YCaCsBr6 in P-31c, no. 163 by r2SCAN+rVV10 → Y–Br nearest-neighbor distance 2.80 Å, Ca–Br nearest-neighbor distance 2.88 Å, Cs–Br nearest-neighbor distance 3.56 Å
Ru4MoV5 in P4/mmm, no. 123 by r2SCAN → V–Ru nearest-neighbor distance 2.59 Å, V–Mo nearest-neighbor distance 2.60 Å
Fe2YLaSi2 in P4mm, no. 99 by r2SCAN → Fe–Si nearest-neighbor distance 2.40 Å, Y–Fe nearest-neighbor distance 2.92 Å, La–Fe nearest-neighbor distance 3.10 Å
ZnPdSr in Pnma, no. 62 by r2SCAN → Pd–Zn nearest-neighbor distance 2.66 Å, Sr–Pd nearest-neighbor distance 3.13 Å
Tl2Ba2CaCu2O8 in I4/mmm by r2SCAN → Cu–O nearest-neighbor distance 1.92 Å, Tl–O nearest-neighbor distance 2.00 Å, Ca–O nearest-neighbor distance 2.47 Å, Ba–O nearest-neighbor distance 2.73 Å
Ga4PdIr3La2 in P-4m2, no. 115 by r2SCAN → Ir–Ga nearest-neighbor distance 2.51 Å, Pd–Ga nearest-neighbor distance 2.51 Å, La–Ir nearest-neighbor distance 3.27 Å
Ti3VZn2 in P4/mmm by r2SCAN → Ti–Zn nearest-neighbor distance 2.71 Å, Ti–V nearest-neighbor distance 2.73 Å
Co4U3Ge7 in I4/mmm, no. 139 by r2SCAN → Co–Ge nearest-neighbor distance 2.29 Å, U–Co nearest-neighbor distance 2.94 Å, U–Ge nearest-neighbor distance 2.94 Å
BaAg2Nb2O7 in Imm2 by r2SCAN → Nb–O nearest-neighbor distance 1.89 Å, Ag–O nearest-neighbor distance 2.23 Å, Ba–O nearest-neighbor distance 2.77 Å
FeRbBr3 in P-1, no. 2 by r2SCAN+U+rVV10 → Fe–Br nearest-neighbor distance 2.43 Å, Rb–Br nearest-neighbor distance 3.40 Å
NpCl3 in Cmcm by r2SCAN+rVV10 → Np–Cl nearest-neighbor distance 2.78 Å
AlInAu2Zr2 in Pm, no. 6 by r2SCAN → Au–Al nearest-neighbor distance 2.68 Å, Zr–Au nearest-neighbor distance 2.69 Å, Au–In nearest-neighbor distance 2.77 Å
VIn2MgO6 in P1, no. 1 by r2SCAN+U → V–O nearest-neighbor distance 1.80 Å, Mg–O nearest-neighbor distance 2.02 Å, In–O nearest-neighbor distance 2.09 Å
NaFrSO4 in P2_1/m, no. 11 by r2SCAN → S–O nearest-neighbor distance 1.48 Å, Na–O nearest-neighbor distance 2.29 Å, Fr–O nearest-neighbor distance 3.17 Å
OsRhO4 in Cmmm, no. 65 by r2SCAN → Os–O nearest-neighbor distance 1.88 Å, Rh–O nearest-neighbor distance 2.00 Å
lithium magnesium phosphate in Pnma, no. 62 by r2SCAN → P–O nearest-neighbor distance 1.52 Å, Mg–O nearest-neighbor distance 2.04 Å, Li–O nearest-neighbor distance 2.09 Å